DFT results

When Zn replacing Bi in Bi₂Ge₃O₉ in P6₃/m, no. 176 (sublattice concentration 1/4) is calculated with DD-r2SCANH, the computed largest spacing between adjacent energy levels near the Fermi level is 4.600 eV, the computed energy gap between occupied and unoccupied states is 0.169 eV and the largest local spin magnetic moment μ_spin is 0.120 μB.
We ran DFT-PBEsol on BaGaAlS₄ in P4/nbm, no. 125 and found that its computed largest spacing between adjacent energy levels near the Fermi level is 2.481 eV and its computed energy gap between occupied and unoccupied states is 2.481 eV.
When BeCN₂ in I4̄2d, no. 122 is calculated with M11, the computed largest spacing between adjacent energy levels near the Fermi level is 10.86 eV and the computed energy gap between occupied and unoccupied states is 10.86 eV.
We ran DFT-r2SCAN on Cd replacing Hg in HgGa₂S₂Se₂ in P1, no. 1 (sublattice concentration 1/5) and found that its computed largest spacing between adjacent energy levels near the Fermi level is 1.754 eV and its computed energy gap between occupied and unoccupied states is 1.754 eV.
We ran rVV10 on Hf₂ZrTiS₈ in P1, no. 1 (remark: doubtful: it relaxed to a cell whose proportions differ from the given one's by over 8%) and found that its computed largest spacing between adjacent energy levels near the Fermi level is 0.406 eV and its computed energy gap between occupied and unoccupied states is 0.406 eV.
When Cl replacing Se (site 2 of 9) in a sheet of HfSn₄SSe₉ (sublattice concentration 1/18) is calculated with DFT-HSE06, the computed largest spacing between adjacent energy levels near the Fermi level is 0.902 eV and the computed energy gap between occupied and unoccupied states is 0.000 eV.
When silver indium diselenide in R3̄m, no. 166 is calculated with HISS+SOC, the computed largest spacing between adjacent energy levels near the Fermi level is 0.656 eV and the computed energy gap between occupied and unoccupied states is 0.656 eV. In the lab, AgInSe2 (chalcopyrite, I-42d) shows a band gap of 1.24 eV.
We ran HISS+SOC on As replacing Sb in Ag₃SbSe₃ in R3̄, no. 148 (sublattice concentration 1/4) and found that its computed largest spacing between adjacent energy levels near the Fermi level is 1.480 eV and its computed energy gap between occupied and unoccupied states is 1.480 eV.
We ran DD-RSH-CAM on P replacing O (site 3 of 4) in LiHZnCO₄ in Pmn2₁, no. 31 (sublattice concentration 1/16) (remark: doubtful) and found that its computed largest spacing between adjacent energy levels near the Fermi level is 4.268 eV.
We ran DFT (LDA) on Ag replacing Mg in MgHgTe₂ in I4̄2d, no. 122 (with 25% silver) and found that its computed largest spacing between adjacent energy levels near the Fermi level is 0.288 eV and its computed energy gap between occupied and unoccupied states is 0.000 eV.
When a neutral Ga monovacancy (site 5 of 5) in Ga₅Al₂P₇ in R3m, no. 160 (42-site supercell) is calculated with DFT-r2SCAN, the computed largest spacing between adjacent energy levels near the Fermi level is 1.266 eV and the computed energy gap between occupied and unoccupied states is 0.000 eV.
When Sb replacing Bi (site 1 of 2) in MnBi₂GeS₆ in R3, no. 146 (sublattice concentration 1/6) is calculated with HISS (remark: not the ground state; doubtful: the cell isn't fully relaxed), the computed largest spacing between adjacent energy levels near the Fermi level is 1.538 eV, the computed energy gap between occupied and unoccupied states is 1.538 eV, the total spin magnetic moment of the cell is 15 μB and the largest local spin magnetic moment μ_spin is 4.575 μB.
We ran DFT-HSE06 on Sn substituting for Al (site 4 of 4) in InAl2PAs2 in P3m1 (1 in 16) and found that its computed largest spacing between adjacent energy levels near the Fermi level is 0.335 eV and its computed energy gap between occupied and unoccupied states is 0.000 eV.
When a sheet of Bi₂Sb₂Se₃Te₃ is calculated with DFT-PBEsol, the computed largest spacing between adjacent energy levels near the Fermi level is 0.417 eV and the computed energy gap between occupied and unoccupied states is 0.417 eV.
We ran DFT-r2SCAN on Se replacing O (5-fold site) in tristrontium silicate in P4/ncc, no. 130 (sublattice concentration 1/20) and found that its computed largest spacing between adjacent energy levels near the Fermi level is 4.178 eV and its computed energy gap between occupied and unoccupied states is 4.178 eV.
We ran DFT-PBEsol on Re replacing W in wolframite-type zinc tungstate (sublattice concentration 1/4) and found that its computed largest spacing between adjacent energy levels near the Fermi level is 2.284 eV and its computed energy gap between occupied and unoccupied states is 0.000 eV.
When Pb substituting for Na in CsRbNa2Se2 in P4mm (1 in 8) is calculated with r2SCAN+rVV10, the computed largest spacing between adjacent energy levels near the Fermi level is 1.284 eV and the computed energy gap between occupied and unoccupied states is 0.551 eV.
We ran DFT-HSE06 on InGa2Al3P6 in P1 and found that its computed largest spacing between adjacent energy levels near the Fermi level is 2.280 eV and its computed energy gap between occupied and unoccupied states is 2.280 eV.
We ran DFT-HSE06 on BaNiO3 in P63mc and found that its computed largest spacing between adjacent energy levels near the Fermi level is 3.336 eV and its computed energy gap between occupied and unoccupied states is 3.336 eV.
When CsZn₄P₃ in P4/mmm, no. 123 is calculated with GW (G0W0 from HSE06), the computed largest spacing between adjacent energy levels near the Fermi level is 1.152 eV and the computed energy gap between occupied and unoccupied states is 1.152 eV.
We ran DFT-HSE06 on Ir replacing Pb in tetragonal lead titanium oxide in P4mm, no. 99 (sublattice concentration 1/8) (remark: doubtful) and found that its computed largest spacing between adjacent energy levels near the Fermi level is 1.738 eV.
When S replacing C in 3C-silicon carbide in F4̄3m, no. 216 (sublattice concentration 1/27) is calculated with AM05, the computed largest spacing between adjacent energy levels near the Fermi level is 1.146 eV and the computed energy gap between occupied and unoccupied states is 0.036 eV. Measurements on undoped SiC (3C, F-43m) find a band gap of 2.36 eV (298 K).
When Re replacing Si in Bi₂Si₃O₉ in P6₃/m, no. 176 (sublattice concentration 1/6) is calculated with DD-RSH-CAM (remark: doubtful), the computed largest spacing between adjacent energy levels near the Fermi level is 3.977 eV.
We ran DFT-HSE06 on yttrium sesquiselenide in C2/m, no. 12 and found that its computed largest spacing between adjacent energy levels near the Fermi level is 2.031 eV and its computed energy gap between occupied and unoccupied states is 2.031 eV.